With ωB97M-V/SMD//B3LYP-D4, we obtain for the second transition state of attack by aqueous HF with H3O⁺ on the ScN model cluster Sc(OH)F(H2O)-NHSc(OH)2(H2O) (Sc–N cleavage pathway) (3 further explicit waters, etchant at 1 mol/L, its parts already together, a path on which the metal first binds the new group; at this point: Sc-N breaks and H transfer) a Wiberg bond index of the Sc–N bond to the leaving group of 0.15, a partial charge on the central Sc from IAO population analysis of 1.47 e and an IAO partial charge of the leaving nitrogen atom of -0.96 e.
With ωB97M-V/SMD//B3LYP-D4, we obtain for the second transition state of attack by aqueous HF with H3O⁺ on the ScN model cluster ScF2(H2O)-NHSc(OH)2(H2O) (Sc–N cleavage pathway) (3 further explicit waters, etchant at 1 mol/L, its parts already together, a path on which the metal first binds the new group; at this point: Sc-N breaks and H transfer) a Wiberg bond index of the Sc–N bond to the leaving group of 0.11, a partial charge on the central Sc from IAO population analysis of 1.48 e and an IAO partial charge of the leaving nitrogen atom of -1.00 e.